crystal & method & remark & ΔE$_{form}$ [eV/atom] \\
\hline
melt-quenched amorphous Si$_{0.86}$Ta$_{0.09}$Sc$_{0.05}$O$_{1.469}$N$_{0.367}$ & r²SCAN & a learned potential made the glass & -2.509 \\
melt-quenched amorphous Si$_{0.51}$Mg$_{0.28}$Y$_{0.21}$O$_{1.02}$N$_{0.397}$ & r²SCAN & a learned potential made the glass & -2.563 \\
melt-quenched amorphous Ge$_{6}$Si$_{8}$As$_{39}$Se$_{47}$ & r2SCAN+D3 & a learned potential made the glass & -0.104 \\
amorphous Si55Y23Sr22 oxynitride with 35% N & r²SCAN & a learned potential made the glass & -2.545 \\
melt-quenched amorphous (SiO$_{2}$)$_{0.81}$(Al$_{2}$O$_{3}$)$_{0.125}$(Ta$_{2}$O$_{5}$)$_{0.065}$ & r²SCAN & a learned potential made the glass & -2.937 \\
melt-quenched amorphous (La$_{2}$O$_{3}$)$_{0.342}$(SiO$_{2}$)$_{0.55}$(MgO)$_{0.107}$ & r²SCAN & a learned potential made the glass & -3.375 \\
amorphous As32Ge22Se38.2Te7.8 & r2SCAN+D3 & a learned potential made the glass & -0.039 \\
melt-quenched amorphous (MgO)$_{0.588}$(SiO$_{2}$)$_{0.342}$(Al$_{2}$O$_{3}$)$_{0.07}$ & r²SCAN & a learned potential made the glass & -2.940 \\
melt-quenched amorphous (Al$_{2}$O$_{3}$)$_{0.27}$(MgO)$_{0.454}$(La$_{2}$O$_{3}$)$_{0.149}$(SiO$_{2}$)$_{0.128}$ & r²SCAN & a learned potential made the glass & -3.157 \\
melt-quenched amorphous Ge$_{34}$Si$_{10}$Te$_{16.8}$Se$_{39.2}$ & r2SCAN+D3 & a learned potential made the glass & -0.141 \\
melt-quenched amorphous (SiO$_{2}$)$_{0.582}$(Al$_{2}$O$_{3}$)$_{0.234}$(Y$_{2}$O$_{3}$)$_{0.184}$ & r²SCAN & a learned potential made the glass & -3.225 \\
melt-quenched amorphous Ge$_{15}$Si$_{14}$Sb$_{9}$Se$_{37.8}$S$_{24.2}$ & r2SCAN+D3 & a learned potential made the glass & -0.336 \\
melt-quenched amorphous (SiO$_{2}$)$_{0.654}$(Al$_{2}$O$_{3}$)$_{0.282}$(TiO$_{2}$)$_{0.064}$ & r²SCAN & a learned potential made the glass & -2.992 \\
amorphous Si80Al20 oxynitride with 7% N & r²SCAN & a learned potential made the glass & -2.771 \\
melt-quenched amorphous (SiO$_{2}$)$_{0.857}$(Ta$_{2}$O$_{5}$)$_{0.091}$(La$_{2}$O$_{3}$)$_{0.051}$ & r²SCAN & a learned potential made the glass & -2.985 \\
amorphous Si75Al10La8Mg7 oxide & r²SCAN & a learned potential made the glass & -2.995 \\
melt-quenched amorphous Ge$_{21}$Se$_{64.8}$S$_{14.2}$ & r2SCAN+D3 & a learned potential made the glass & -0.111 \\
amorphous Sb14Ge12Se59.2S14.8 & r2SCAN+D3 & a learned potential made the glass & -0.115 \\
melt-quenched amorphous (SiO$_{2}$)$_{0.93}$(MgO)$_{0.07}$ & r²SCAN & a learned potential made the glass & -2.902 \\
melt-quenched amorphous Si$_{0.52}$Ta$_{0.27}$Y$_{0.21}$O$_{1.236}$N$_{0.53}$ & r²SCAN & a learned potential made the glass & -2.468 \\
amorphous Sb25Si20Te55 & r2SCAN+D3 & a learned potential made the glass & 0.019 \\
melt-quenched amorphous (SiO$_{2}$)$_{0.87}$(Y$_{2}$O$_{3}$)$_{0.102}$(La$_{2}$O$_{3}$)$_{0.028}$ & r²SCAN & a learned potential made the glass & -3.093 \\
amorphous Si62Ta38 oxide & r²SCAN & a learned potential made the glass & -2.921 \\
melt-quenched amorphous Si$_{0.6}$Ta$_{0.34}$Al$_{0.06}$O$_{1.834}$N$_{0.204}$ & r²SCAN & a learned potential made the glass & -2.692 \\
amorphous As35Si9Te41.4Se14.6 & r2SCAN+D3 & a learned potential made the glass & 0.026 \\
melt-quenched amorphous As$_{5}$Sb$_{24}$Te$_{45.4}$S$_{25.6}$ & r2SCAN+D3 & a learned potential made the glass & -0.040 \\
amorphous Si49Sr42Al9 oxide & r²SCAN & a learned potential made the glass & -3.140 \\
melt-quenched amorphous (SiO$_{2}$)$_{0.824}$(Al$_{2}$O$_{3}$)$_{0.176}$ & r²SCAN & a learned potential made the glass & -2.941 \\
melt-quenched amorphous Ge$_{20}$Te$_{80}$ (at.%) & r2SCAN+D3 & a learned potential made the glass & 0.071 \\
melt-quenched amorphous Si$_{0.51}$Mg$_{0.42}$Ti$_{0.07}$O$_{1.376}$N$_{0.136}$ & r²SCAN & a learned potential made the glass & -2.759 \\
amorphous Al58Si42 oxynitride with 24% N & r²SCAN & a learned potential made the glass & -2.500 \\
melt-quenched amorphous (La$_{2}$O$_{3}$)$_{0.408}$(SiO$_{2}$)$_{0.592}$ & r²SCAN & a learned potential made the glass & -3.423 \\